Computed values

ordered Sn₀.₅Ge₂.₅N₄ (space group R3̄m, rhombohedral), point defect C_N (next to 4 Ge), 1 of 16 replaced
functional: PBE
ΔE_sub: 2.55 eV

AlZn (space group R3̄m, rhombohedral), point defect Pb_Al, 1 of 16 replaced
functional: PET-OMat-S (machine-learned potential)
ΔE_sub: 1.24 eV

Ag₅PS₄Cl₂ (space group Amm2, orthorhombic), point defect Si_P, 1 of 4 replaced
functional: PBE
remark: doubtful: it includes the strain energy of another functional's geometry
ΔE_sub: -0.59 eV

carbon (C) (space group Fd3̄m, cubic), point defect Si_C, 1 of 32 replaced
functional: SevenNet-l3i5 (machine-learned potential)
ΔE_sub: 4.52 eV

Cu2ZnSnS4 (space group I-4), Ga substituting for Sn, 1 in 4
functional: PET-OMat-S+D3(BJ) (machine-learned potential)
ΔE_sub: -0.75 eV

InGa2AsSb2 (space group P3m1), Se substituting for Sb (next to 1 Ga and 3 In), 1 in 8
functional: BLYP
remark: doubtful: it includes the strain energy of another functional's geometry
ΔE_sub: -0.91 eV

β-silicon nitride, point defect C_N (site 2 of 2), 1 of 24 replaced
functional: SevenNet-0 (machine-learned potential)
ΔE_sub: 3.61 eV

Al₃Ga₃N₅P (space group P3m1, trigonal), point defect Pb_Al (site 2 of 3), 1 of 9 replaced
functional: r2SCAN
ΔE_sub: 5.22 eV

NbSiAs (space group P4/nmm, tetragonal), point defect Cu_Si, 1 of 8 replaced
functional: r2SCAN
ΔE_sub: 0.98 eV

ordered W₀.₅Mo₀.₅S₀.₇₅Se₁.₂₅ (space group P3m1, trigonal), vanadium replacing molybdenum (site 1 of 2), 1 of 6 replaced
functional: LDA
remark: doubtful: it includes the strain energy of another functional's geometry
ΔE_sub: -0.09 eV

Al₂NP (space group R3m, rhombohedral), point defect In_Al (4-fold site), 1 of 14 replaced
functional: PBE+D3(BJ)
ΔE_sub: 2.20 eV

GeSi2N4 (space group R3m), C substituting for N (site 4 of 4), 1 in 16
functional: PBE+D3
remark: doubtful: it includes the strain energy of another functional's geometry
ΔE_sub: 3.67 eV

ordered Ta₀.₇₅Nb₀.₂₅S₂ (space group Pmm2, orthorhombic), point defect Cl_S (site 1 of 4), 1 of 16 replaced
functional: optB88-vdW
remark: doubtful: it includes the strain energy of another functional's geometry
ΔE_sub: -0.75 eV

GaSc2N3 (space group P-3m1), Cd substituting for Ga, 1 in 4
functional: PBE
ΔE_sub: 2.72 eV

GeSiCSn (space group R3m), Ga substituting for Ge (3-fold site), 1 in 8
functional: PBE
ΔE_sub: 0.27 eV

Mg3ZnO4 (space group Pm-3m), Ga substituting for Mg, 1 in 12
functional: vdW-DF
remark: doubtful: it includes the strain energy of another functional's geometry
ΔE_sub: 4.56 eV

AgLiCl₂ (space group I4₁/amd, tetragonal), point defect K_Ag, 1 of 8 replaced
functional: PBE
remark: doubtful: it includes the strain energy of another functional's geometry
ΔE_sub: -2.86 eV

SnHfS₂Se₂ (space group P3m1, trigonal), point defect F_S (next to 3 Hf), 1 of 8 replaced
functional: rVV10
ΔE_sub: -1.50 eV

ordered Ga₀.₅Al₀.₅As (space group P1, triclinic), point defect Sn_Ga (site 1 of 3), 1 of 6 replaced
functional: PET-OMat-S (machine-learned potential)
ΔE_sub: 0.98 eV

shandite-type Pb₂Rh₃Se₂, point defect Mn_Pb (6-fold site), 1 of 8 replaced
functional: MACE-MPA-0 (machine-learned potential)
ΔE_sub: 0.76 eV

PbZnAc₂ (space group Fm3̄m, cubic), point defect La_Ac, 1 of 16 replaced
functional: PET-OMat-S (machine-learned potential)
ΔE_sub: -0.13 eV

OsCaSrH₆ (space group F4̄3m, cubic), point defect Ru_Os, 1 of 4 replaced
functional: r2SCAN
ΔE_sub: -0.11 eV

ZrPtGe (space group F-43m), Ti substituting for Zr, 1 in 8
functional: PBE
ΔE_sub: 0.55 eV

monoclinic gallium(III) sulfide (space group Cc, monoclinic), point defect Br_S (site 3 of 3), 1 of 18 replaced
functional: PBE+D3(BJ)
remark: doubtful: it includes the strain energy of another functional's geometry
ΔE_sub: 0.98 eV